Computed values

formula; symmetry; case; method; remark; conduction band minimum below the vacuum level [eV]
RuNbO4; I41md; (110) surface, 9.6 Å film; HISS; doubtful; 5.98
SrCF; C2/m; (010) surface, 10.2 Å film; DFT (PBEsol); -; 1.30
In2MnZr2S6; C2/m, no. 12; (010) surface, 10.9 Å film; DFT (PBEsol); not the ground state; 4.67
PtS2Cl2; C2/m, no. 12; 2D slab, 2 layers; vdW-DF2; -; 6.34